- Sc2AlNbO7 (C2/m), C2/m order with 100% unlike pairs: HSE06 (remark: doubtful: it includes the strain energy of another functional's geometry) energy relative to the ordered Cm structure 8.304 meV atom⁻¹
- Ga4TeS3 (C2/m), P1 order with 44% unlike pairs: SevenNet-0+D3(BJ) (machine-learned potential) energy relative to the ordered Cm structure -12.47 meV atom⁻¹
- K2CdGeSe3S (Cmc21): HSE06 energy relative to the ordered Cm structure -0.391 meV atom⁻¹
- Pd2Au5AgHg (P-1), P-1 order with 0% unlike pairs: r2SCAN-L (remark: doubtful: it includes the strain energy of another functional's geometry) energy relative to the ordered Cm structure -0.496 meV atom⁻¹
- In2AlGa3Se6 (P-1), P-1 order with 40% unlike pairs: MACE-MPA-0 (machine-learned potential) (remark: doubtful: it includes the strain energy of another functional's geometry) energy relative to the ordered Cm structure -7.711 meV atom⁻¹
- Cd2Zn2Hg2S3Se3 (P1), P1 order with 56% unlike pairs: PBEsol energy relative to the ordered Cm structure -0.180 meV atom⁻¹
- Ti2Nb4Ni9 (C2/m): r2SCAN+rVV10 (remark: doubtful: it includes the strain energy of another functional's geometry) energy relative to the ordered Cm structure 3.399 meV atom⁻¹
- Ge2Bi2Te5 (P1), P1 order with 44% unlike pairs: r2SCAN energy relative to the ordered Cm structure -2.713 meV atom⁻¹
- LiCu2TaSeS3 (Ima2): PBEsol energy relative to the ordered Cm structure 1.498 meV atom⁻¹
- LiCdInTe2Se (P1), P1 order with 50% unlike pairs: HSE06 energy relative to the ordered Cm structure 25.25 meV atom⁻¹
- AgCd2AlSe4 (P1), P1 order with 50% unlike pairs: HSE06 energy relative to the ordered Cm structure 0.612 meV atom⁻¹
- Ag2CdSiS3Te (P1): PET-OMat-S (machine-learned potential) energy relative to the ordered Cm structure -5.447 meV atom⁻¹
- Sc4AsTeSe3 (P-1), P-1 order with 44% unlike pairs: r2SCAN+SOC (remark: doubtful: it includes the strain energy of another functional's geometry) energy relative to the ordered Cm structure -8.465 meV atom⁻¹
- GdYO4 (C2/m), C2/m order with 64% unlike pairs: HSE06 (remark: doubtful: it includes the strain energy of another functional's geometry) energy relative to the ordered Cm structure -0.631 meV atom⁻¹
- Li2HgSiSe3Te (P1), P1 order with 67% unlike pairs: PBEsol energy relative to the ordered Cm structure -1.838 meV atom⁻¹
- MgAgInSe2S (P1), P1 order with 56% unlike pairs: HSE06 energy relative to the ordered Cm structure -13.89 meV atom⁻¹
- Sn2GeTeSe3 (P1), P1 order with 46% unlike pairs: LDA (remark: doubtful: it includes the strain energy of another functional's geometry) energy relative to the ordered Cm structure 1.167 meV atom⁻¹
- BeZnSe2 (Pm): MACE-MPA-0 (machine-learned potential) energy relative to the ordered Cm structure 6.370 meV atom⁻¹
- HfZr3Si8 (P-1): BEEF-vdW (remark: doubtful: it includes the strain energy of another functional's geometry) energy relative to the ordered Cm structure 0.080 meV atom⁻¹
- LuPd3Au (P1), P1 order with 44% unlike pairs: HSE06 (remark: doubtful: it includes the strain energy of another functional's geometry) energy relative to the ordered Cm structure 6.378 meV atom⁻¹
- AlGa3TeSeS2 (P1), P1 order with 0% unlike pairs: r2SCAN+D3(BJ) energy relative to the ordered Cm structure 32.28 meV atom⁻¹
- Co2PdPtNi5 (P-1), P-1 order with 100% unlike pairs: HSE06 (remark: doubtful: it includes the strain energy of another functional's geometry) energy relative to the ordered Cm structure -5.564 meV atom⁻¹
- Li2HgGeS3Se (P1), P1 order with 67% unlike pairs: revM06 (remark: doubtful: it includes the strain energy of another functional's geometry) energy relative to the ordered Cm structure 1.022 meV atom⁻¹
- Ba2Sr2SnS5 (P1), P1 order with 44% unlike pairs: ωB97X (remark: doubtful: it includes the strain energy of another functional's geometry) energy relative to the ordered Cm structure -18.79 meV atom⁻¹